First-principles data

* Cu2La2Pd (C2/m): r²SCAN 44 component of the elastic stiffness tensor in Voigt notation 17.4 GPa, 55 component of the elastic stiffness tensor in Voigt notation 23.7 GPa, 66 component of the elastic stiffness tensor in Voigt notation 17.7 GPa, 15 component of the elastic stiffness tensor in Voigt notation 4.4 GPa, 25 component of the elastic stiffness tensor in Voigt notation 7.8 GPa, 35 component of the elastic stiffness tensor in Voigt notation 6.5 GPa
* CaAg2(CO3)2 (P-3): r²SCAN+rVV10 (remark: elastically unstable) 11 component of the elastic stiffness tensor in Voigt notation 134 GPa, 12 component of the elastic stiffness tensor in Voigt notation 74.9 GPa, 13 component of the elastic stiffness tensor in Voigt notation 32.9 GPa, 33 component of the elastic stiffness tensor in Voigt notation 47.2 GPa, 44 component of the elastic stiffness tensor in Voigt notation -10.4 GPa, 14 component of the elastic stiffness tensor in Voigt notation -5.3 GPa
* Ag2CdS2Se2Sn (C2): r²SCAN+rVV10 44 component of the elastic stiffness tensor in Voigt notation 19.4 GPa, 55 component of the elastic stiffness tensor in Voigt notation 11.7 GPa, 66 component of the elastic stiffness tensor in Voigt notation 18.1 GPa, 15 component of the elastic stiffness tensor in Voigt notation -2.6 GPa, 25 component of the elastic stiffness tensor in Voigt notation 0.3 GPa, 35 component of the elastic stiffness tensor in Voigt notation 5.5 GPa
* AgTiO(AsO4) (C2/c): r²SCAN 46 component of the elastic stiffness tensor in Voigt notation 8.7 GPa
* Au4Cu2Zn5 (P2/m): r²SCAN 44 component of the elastic stiffness tensor in Voigt notation 41.8 GPa, 55 component of the elastic stiffness tensor in Voigt notation 34.5 GPa, 66 component of the elastic stiffness tensor in Voigt notation 41.1 GPa, 15 component of the elastic stiffness tensor in Voigt notation -1.4 GPa, 25 component of the elastic stiffness tensor in Voigt notation 2.6 GPa, 35 component of the elastic stiffness tensor in Voigt notation 1.1 GPa
* germanium(IV) sulfate (C2/m): r²SCAN+rVV10 11 component of the elastic stiffness tensor in Voigt notation 20.5 GPa, 12 component of the elastic stiffness tensor in Voigt notation 15.3 GPa, 13 component of the elastic stiffness tensor in Voigt notation 7.1 GPa, 22 component of the elastic stiffness tensor in Voigt notation 19.6 GPa, 23 component of the elastic stiffness tensor in Voigt notation 14.4 GPa, 33 component of the elastic stiffness tensor in Voigt notation 201 GPa
* CaSO4·2H2O gypsum: r²SCAN+rVV10 11 component of the elastic stiffness tensor in Voigt notation 114 GPa, 12 component of the elastic stiffness tensor in Voigt notation 28.9 GPa, 13 component of the elastic stiffness tensor in Voigt notation 22.8 GPa, 22 component of the elastic stiffness tensor in Voigt notation 82.8 GPa, 23 component of the elastic stiffness tensor in Voigt notation 52.0 GPa, 33 component of the elastic stiffness tensor in Voigt notation 75.2 GPa
* H4NO7P2V (P21/c): r²SCAN+U 44 component of the elastic stiffness tensor in Voigt notation 33.6 GPa, 55 component of the elastic stiffness tensor in Voigt notation 31.6 GPa, 66 component of the elastic stiffness tensor in Voigt notation 65.0 GPa, 15 component of the elastic stiffness tensor in Voigt notation 13.9 GPa, 25 component of the elastic stiffness tensor in Voigt notation 11.4 GPa, 35 component of the elastic stiffness tensor in Voigt notation 3.4 GPa
* MnPd7 (Cmmm): r²SCAN 44 component of the elastic stiffness tensor in Voigt notation 89.1 GPa, 55 component of the elastic stiffness tensor in Voigt notation 87.1 GPa, 66 component of the elastic stiffness tensor in Voigt notation 38.6 GPa
* Al8BaPd4 (I4/mmm): r²SCAN 11 component of the elastic stiffness tensor in Voigt notation 230 GPa, 12 component of the elastic stiffness tensor in Voigt notation 50.4 GPa, 13 component of the elastic stiffness tensor in Voigt notation 55.6 GPa, 33 component of the elastic stiffness tensor in Voigt notation 228 GPa, 44 component of the elastic stiffness tensor in Voigt notation 56.3 GPa, 66 component of the elastic stiffness tensor in Voigt notation 55.3 GPa
* erbium chloride (C2/m): r²SCAN+rVV10 46 component of the elastic stiffness tensor in Voigt notation -1.0 GPa
* β-NaFeO2-type lithium thiogallate: r²SCAN 11 component of the elastic stiffness tensor in Voigt notation 84.2 GPa, 12 component of the elastic stiffness tensor in Voigt notation 37.2 GPa, 13 component of the elastic stiffness tensor in Voigt notation 25.0 GPa, 22 component of the elastic stiffness tensor in Voigt notation 70.2 GPa, 23 component of the elastic stiffness tensor in Voigt notation 27.7 GPa, 33 component of the elastic stiffness tensor in Voigt notation 92.2 GPa
* CuHf2F11 (C2/c): r²SCAN 44 component of the elastic stiffness tensor in Voigt notation 25.8 GPa, 55 component of the elastic stiffness tensor in Voigt notation 35.7 GPa, 66 component of the elastic stiffness tensor in Voigt notation 67.6 GPa, 15 component of the elastic stiffness tensor in Voigt notation -9.5 GPa, 25 component of the elastic stiffness tensor in Voigt notation -9.0 GPa, 35 component of the elastic stiffness tensor in Voigt notation -12.8 GPa
* Ga3Mg (Pm-3m): r²SCAN 11 component of the elastic stiffness tensor in Voigt notation 85.4 GPa, 12 component of the elastic stiffness tensor in Voigt notation 44.9 GPa, 44 component of the elastic stiffness tensor in Voigt notation 14.7 GPa
* barium hexafluorotitanate (Fm-3m): r²SCAN 11 component of the elastic stiffness tensor in Voigt notation 113 GPa, 12 component of the elastic stiffness tensor in Voigt notation 9.9 GPa, 44 component of the elastic stiffness tensor in Voigt notation 4.2 GPa
* GaMg2Pd4Sn (R-3m): r²SCAN 11 component of the elastic stiffness tensor in Voigt notation 205 GPa, 12 component of the elastic stiffness tensor in Voigt notation 97.4 GPa, 13 component of the elastic stiffness tensor in Voigt notation 85.6 GPa, 33 component of the elastic stiffness tensor in Voigt notation 216 GPa, 44 component of the elastic stiffness tensor in Voigt notation 40.0 GPa, 14 component of the elastic stiffness tensor in Voigt notation -19.4 GPa
* Hf3Ni2RhGa3 (P-62m): r²SCAN 11 component of the elastic stiffness tensor in Voigt notation 273 GPa, 12 component of the elastic stiffness tensor in Voigt notation 109 GPa, 13 component of the elastic stiffness tensor in Voigt notation 135 GPa, 33 component of the elastic stiffness tensor in Voigt notation 200 GPa, 44 component of the elastic stiffness tensor in Voigt notation 102 GPa
* TmAgP2Se6 (P-31c): r²SCAN+rVV10 11 component of the elastic stiffness tensor in Voigt notation 70.2 GPa, 12 component of the elastic stiffness tensor in Voigt notation 31.6 GPa, 13 component of the elastic stiffness tensor in Voigt notation 10.6 GPa, 33 component of the elastic stiffness tensor in Voigt notation 30.0 GPa, 44 component of the elastic stiffness tensor in Voigt notation 10.9 GPa, 15 component of the elastic stiffness tensor in Voigt notation -4.0 GPa
* CaIn5Sc4 (P4/mmm): r²SCAN 11 component of the elastic stiffness tensor in Voigt notation 69.0 GPa, 12 component of the elastic stiffness tensor in Voigt notation 57.3 GPa, 13 component of the elastic stiffness tensor in Voigt notation 57.7 GPa, 33 component of the elastic stiffness tensor in Voigt notation 71.4 GPa, 44 component of the elastic stiffness tensor in Voigt notation 54.6 GPa, 66 component of the elastic stiffness tensor in Voigt notation 55.6 GPa
* Al3MnSi2Y3 (P-62m): r²SCAN 11 component of the elastic stiffness tensor in Voigt notation 162 GPa, 12 component of the elastic stiffness tensor in Voigt notation 37.3 GPa, 13 component of the elastic stiffness tensor in Voigt notation 61.0 GPa, 33 component of the elastic stiffness tensor in Voigt notation 174 GPa, 44 component of the elastic stiffness tensor in Voigt notation 95.2 GPa
* Ir4La3P4 (Immm): r²SCAN 11 component of the elastic stiffness tensor in Voigt notation 228 GPa, 12 component of the elastic stiffness tensor in Voigt notation 110 GPa, 13 component of the elastic stiffness tensor in Voigt notation 101 GPa, 22 component of the elastic stiffness tensor in Voigt notation 267 GPa, 23 component of the elastic stiffness tensor in Voigt notation 99.0 GPa, 33 component of the elastic stiffness tensor in Voigt notation 242 GPa
* Pd3PtAl4 (R3): r²SCAN 11 component of the elastic stiffness tensor in Voigt notation 275 GPa, 12 component of the elastic stiffness tensor in Voigt notation 121 GPa, 13 component of the elastic stiffness tensor in Voigt notation 126 GPa, 33 component of the elastic stiffness tensor in Voigt notation 284 GPa, 44 component of the elastic stiffness tensor in Voigt notation 80.9 GPa, 14 component of the elastic stiffness tensor in Voigt notation 4.6 GPa
* P6ScZr5 (C2/m): r²SCAN 46 component of the elastic stiffness tensor in Voigt notation 40.5 GPa
* Mn2Tm (P63/mmc): r²SCAN 11 component of the elastic stiffness tensor in Voigt notation 125 GPa, 12 component of the elastic stiffness tensor in Voigt notation 26.5 GPa, 13 component of the elastic stiffness tensor in Voigt notation 23.2 GPa, 33 component of the elastic stiffness tensor in Voigt notation 128 GPa, 44 component of the elastic stiffness tensor in Voigt notation 39.9 GPa